Calculated properties

Q: What does LAK + Boltzmann transport with a constant mean free path give for Hf₂Ge (I4/mcm, tetragonal) (r2SCAN lattice parameters and atomic positions) (remark: the same calculation in r2SCAN missed its lab check; so anisotropic that a polycrystal's value can lie far from the mean)?
A: The 1/(e·abs(mean RH)) at 295 K is 1.28 ×10²² cm⁻³ and the Hall mobility per nm of mean free path at 295 K is 2.49 cm² V⁻¹ s⁻¹.

Q: What does PBEsol + Boltzmann transport with a constant mean free path give for Nb₄N₅ (I4/m, tetragonal) (r2SCAN lattice parameters and atomic positions) (remark: the same calculation in r2SCAN missed its lab check; so anisotropic that a polycrystal's value can lie far from the mean)?
A: The 1/(e·abs(mean RH)) at 295 K is 1.31 ×10²² cm⁻³ and the Hall mobility per nm of mean free path at 295 K is 3.24 cm² V⁻¹ s⁻¹.

Q: What does HSE06 + Boltzmann transport with a constant mean free path give for AuCu3-type YIn₃ (r2SCAN lattice parameters and atomic positions) (remark: the same calculation in r2SCAN missed its lab check)?
A: The 1/(e·abs(mean RH)) at 295 K is 6.45 ×10²² cm⁻³ and the Hall mobility per nm of mean free path at 295 K is 0.862 cm² V⁻¹ s⁻¹.

Task: estimate the r2SCAN+SOC + Boltzmann transport with a constant mean free path result for filled skutterudite LaFe₄P₁₂ (r2SCAN lattice parameters and atomic positions) (remark: the same calculation in r2SCAN missed its lab check).
Answer: 1/(e·abs(mean RH)) at 295 K 0.863 ×10²² cm⁻³ and Hall mobility per nm of mean free path at 295 K 2.00 cm² V⁻¹ s⁻¹

Q: What does PBEsol + Boltzmann transport with a constant mean free path give for SrNi₄Sn₂ (I4/mcm, tetragonal) (r2SCAN lattice parameters and atomic positions) (remark: the same calculation in r2SCAN missed its lab check)?
A: The 1/(e·abs(mean RH)) at 295 K is 6.96 ×10²² cm⁻³ and the Hall mobility per nm of mean free path at 295 K is 0.602 cm² V⁻¹ s⁻¹.

Q: What does HSE06 + Boltzmann transport with a constant mean free path give for CaCd2 (Imma) (r2SCAN structure, axes a < b < c) (remark: the same calculation in r2SCAN missed its lab check)?
A: The 1/(e·abs(mean RH)) at 295 K is 33.7 ×10²² cm⁻³ and the Hall mobility per nm of mean free path at 295 K is 0.128 cm² V⁻¹ s⁻¹.

Task: estimate the r2SCAN + Boltzmann transport with a constant mean free path result for LaMg2Cu9 (P63/mmc) (r2SCAN structure) (remark: this method missed its lab check; the bands' parts of the mean Hall coefficient nearly cancel, so unequal scattering could change even its sign).
Answer: 1/(e·abs(mean RH)) at 295 K 5.02 ×10²² cm⁻³ and Hall mobility per nm of mean free path at 295 K 0.745 cm² V⁻¹ s⁻¹

Q: What does PBEsol + Boltzmann transport with a constant mean free path give for ScZn2 (P63/mmc) (r2SCAN structure) (remark: the same calculation in r2SCAN missed its lab check)?
A: The 1/(e·abs(mean RH)) at 295 K is 6.16 ×10²² cm⁻³ and the Hall mobility per nm of mean free path at 295 K is 0.801 cm² V⁻¹ s⁻¹.

Task: estimate the r2SCAN + Boltzmann transport with a constant mean free path result for Na₂Au (I4/mcm, tetragonal) (r2SCAN lattice parameters and atomic positions) (remark: this method missed its lab check; the bands' parts of the mean Hall coefficient nearly cancel, so unequal scattering could change even its sign; so anisotropic that a polycrystal's value can lie far from the mean).
Answer: 1/(e·abs(mean RH)) at 295 K 3.69 ×10²² cm⁻³ and Hall mobility per nm of mean free path at 295 K 1.08 cm² V⁻¹ s⁻¹

Q: What does r2SCAN+SOC + Boltzmann transport with a constant mean free path give for Mg₂Ir₅SiB₂ (P4/mbm, tetragonal) (r2SCAN lattice parameters and atomic positions) (remark: the same calculation in r2SCAN missed its lab check; the mean Hall coefficient's sign depends on the scattering that is assumed; so anisotropic that a polycrystal's value can lie far from the mean)?
A: The 1/(e·abs(mean RH)) at 295 K is 5.44 ×10²² cm⁻³ and the Hall mobility per nm of mean free path at 295 K is 0.399 cm² V⁻¹ s⁻¹.

Task: estimate the r2SCAN + Boltzmann transport with a constant mean free path result for Na₂CdPb (F-43m, cubic) (r2SCAN lattice parameters and atomic positions) (remark: this method missed its lab check; the bands' parts of the mean Hall coefficient nearly cancel, so unequal scattering could change even its sign).
Answer: 1/(e·abs(mean RH)) at 295 K 0.334 ×10²² cm⁻³ and Hall mobility per nm of mean free path at 295 K 2.88 cm² V⁻¹ s⁻¹

Q: What does r2SCAN+SOC + Boltzmann transport with a constant mean free path give for Zr₃Cu₂Zn (Fd-3m, cubic) (r2SCAN lattice parameters and atomic positions) (remark: the same calculation in r2SCAN missed its lab check)?
A: The 1/(e·abs(mean RH)) at 295 K is 3.73 ×10²² cm⁻³ and the Hall mobility per nm of mean free path at 295 K is 0.896 cm² V⁻¹ s⁻¹.